Q: What does LDA give for trigonal MnCo [P3m1, trigonal] ((10-10)-plane biaxial strain: +2.4%, cell clamped out of plane)?
A: The magnetization M is 0.6 Bohr magnetons per atom.

Task: estimate the r2SCAN result for hexagonal CrNb2Ta2N5 [P-6m2, hexagonal].
Answer: magnetization M 0.1 Bohr magnetons per atom

Q: What does rev-vdW-DF2 give for ReF6 [P-31m]?
A: The magnetization M is 0.1 Bohr magnetons per atom.

Task: estimate the PBE0 result for triclinic SnCrRbSe4 [P1, triclinic].
Answer: magnetization M 0.4 Bohr magnetons per atom

Task: estimate the MS2 result for molysite (iron trichloride) [R-3, rhombohedral] (remark: not the ground state).
Answer: magnetization M 0.2 Bohr magnetons per atom

Task: estimate the MS-PBEl result for trigonal In2AuAg2Co [P3m1, trigonal] (fixed CoAg2CuIn2 cell).
Answer: magnetization M 0.3 Bohr magnetons per atom

Q: What does PBEsol give for FeIr4Cd3 [P4/mmm]?
A: The magnetization M is 0.5 Bohr magnetons per atom.

Task: estimate the r2SCAN result for tetragonal NiUSb2 [P4/nmm, tetragonal] (remark: not the ground state).
Answer: magnetization M 0.6 Bohr magnetons per atom

Task: estimate the rVV10 result for Ca2CrO3I [P4/nmm] (on the lattice of Ca2CrO3Br).
Answer: magnetization M 0.4 Bohr magnetons per atom

Task: estimate the r2SCAN result for tetragonal ZnSm2Si [P4/mmm, tetragonal].
Answer: magnetization M 2.9 Bohr magnetons per atom

Task: estimate the r2SCAN result for rhombohedral Mn2SbBi [R-3m, rhombohedral].
Answer: magnetization M 2.0 Bohr magnetons per atom

Task: estimate the PBEsol result for orthorhombic TiAgCu4Co2 [Pmm2, orthorhombic].
Answer: magnetization M 0.1 Bohr magnetons per atom

Q: What does AK13 give for Ca2MnSbO6 [C2/m] (+2.4% shear strain between [001] and [010]) (remark: not the ground state)?
A: The magnetization M is 0.4 Bohr magnetons per atom.

Q: What does PBEsol give for hexagonal plutonium monosulphide [P6_3/mmc, hexagonal] (optimized from the NiAs prototype)?
A: The magnetization M is 2.8 Bohr magnetons per atom.

Q: What does rSCAN give for tetragonal Sn4CoMn3 [P4/mmm, tetragonal]?
A: The magnetization M is 1.3 Bohr magnetons per atom.

Task: estimate the r2SCAN result for rhombohedral CuCo3Mo3 [R3m, rhombohedral] (under 8 GPa pressure).
Answer: magnetization M 0.6 Bohr magnetons per atom